First-principles data

SnSe, (001) film, about 12 Å thick, with Te for the outermost Se | DFT-LDA (remark: doubtful) | work function: 4.11 eV
TaWGe2Si2 (Amm2), (010) surface, 7.0 Å film | DFT (PBE) | work function: 4.25 eV
aluminium antimonide, (110) face, 6.5 Å thick film | DFT (PBEsol) | work function: 4.97 eV [experiment: work function 4.86 eV (single crystal, (110) face, 300 K)]
YIr2Si2 (I4/mmm), (100) surface, 12.0 Å film | DFT (PBE) | work function: 4.34 eV
nickel monohydride, (001) thin film, approx. thickness 7 Å, V instead of the outermost Ni | AM05 | work function: 4.13 eV
SiC (P63/mmc), (11-20) surface, 4.3 Å film | revPBE | work function: 5.36 eV [experiment: SiC (hexagonal, P63mc): work function 4.4 eV (300 K)]
bismuth antimonide (P2/c, no. 13), (001) face, 12.8 Å thick film | DFT (PBE) (remark: doubtful) | work function: 4.04 eV
HfSTe, atomically thin sheet, with +2.4% equibiaxial strain applied in the sheet plane | DFT (PBEsol) | work function: 4.68 eV
TiMoCo (Ima2, no. 46), (010) face, 5.8 Å thick film | r2SCAN meta-GGA | work function: 3.59 eV
HfTaSe<sub>2</sub>Te<sub>2</sub> (Pm, no. 6), atomically thin sheet, 2-layer stack | DFT (PBE) (remark: doubtful) | work function: 4.28 eV
EuRh<sub>2</sub>As<sub>2</sub> (I4/mmm, no. 139), (100) face, 4.0 Å thick film | DFT (PBEsol) | work function: 4.55 eV
TaW, (010) film, about 9 Å thick ({110} on the underlying cubic axes), with Ti for the outermost Ta | DFT (PBE) | work function: 4.57 eV